Calculated properties

Q: What does r2SCAN meta-GGA give for the 119Sn Mössbauer parameters of SnPd₂Ge [Pmn2₁, no. 31]?
A: The tin isomer shift referenced to SnO₂ or CaSnO₃ is 1.97 mm/s, the quadrupole splitting ΔEQ of Sn is 0.97 mm/s, the electric field gradient Vzz at Sn is -11.7 ×10²¹ V/m² and the tin electric field gradient (EFG) asymmetry parameter is 0.02.

Q: What does r2SCAN meta-GGA give for the 119Sn Mössbauer parameters of SnAl₂O₅ [Cmcm, no. 63]?
A: The tin isomer shift referenced to SnO₂ or CaSnO₃ is 0.10 mm/s, the quadrupole splitting ΔEQ of Sn is -0.30 mm/s, the electric field gradient Vzz at Sn is 3.46 ×10²¹ V/m² and the tin electric field gradient (EFG) asymmetry parameter is 0.60.

Task: estimate the r2SCAN meta-GGA result for the 119Sn Mössbauer parameters of Sn₂MgBa₃ [Ibam, no. 72].
Answer: tin isomer shift referenced to SnO₂ or CaSnO₃ 1.92 mm/s, quadrupole splitting ΔEQ of Sn -0.93 mm/s, electric field gradient Vzz at Sn 10.3 ×10²¹ V/m² and tin electric field gradient (EFG) asymmetry parameter 0.75

Task: estimate the r2SCAN meta-GGA result for the 119Sn Mössbauer parameters of CrSnP₂O₈ [P2₁/m, no. 11].
Answer: tin isomer shift referenced to SnO₂ or CaSnO₃ 0.00 mm/s, quadrupole splitting ΔEQ of Sn -0.88 mm/s, electric field gradient Vzz at Sn 9.92 ×10²¹ V/m² and tin electric field gradient (EFG) asymmetry parameter 0.68

Task: estimate the r2SCAN meta-GGA result for the 119Sn Mössbauer spectrum of Y4Ir7Sn6 [Im-3m].
Answer: tin isomer shift referenced to SnO₂ or CaSnO₃ 1.51 mm/s, quadrupole splitting ΔEQ of Sn -0.06 mm/s, electric field gradient Vzz at Sn 0.74 ×10²¹ V/m² and tin electric field gradient (EFG) asymmetry parameter 0.00

Q: What does r2SCAN+rVV10 give for the 119Sn Mössbauer parameters of SnTl₃K₃Br₈ [R-3m, no. 166]?
A: The tin isomer shift referenced to SnO₂ or CaSnO₃ is 4.26 mm/s, the quadrupole splitting ΔEQ of Sn is -0.02 mm/s, the electric field gradient Vzz at Sn is 0.185 ×10²¹ V/m² and the tin electric field gradient (EFG) asymmetry parameter is 0.00.

Q: What does r2SCAN+rVV10 give for the 119Sn Mössbauer parameters of SnMn₅O₁₂ [C2/m, no. 12]?
A: The tin isomer shift referenced to SnO₂ or CaSnO₃ is 0.29 mm/s, the quadrupole splitting ΔEQ of Sn is -0.95 mm/s, the electric field gradient Vzz at Sn is 11.4 ×10²¹ V/m² and the tin electric field gradient (EFG) asymmetry parameter is 0.00.

Q: What does r2SCAN meta-GGA give for the 119Sn Mössbauer parameters of SnGaHf₄N₂ [P-6m2, no. 187]?
A: The tin isomer shift referenced to SnO₂ or CaSnO₃ is 1.93 mm/s, the quadrupole splitting ΔEQ of Sn is 1.95 mm/s, the electric field gradient Vzz at Sn is -23.6 ×10²¹ V/m² and the tin electric field gradient (EFG) asymmetry parameter is 0.00.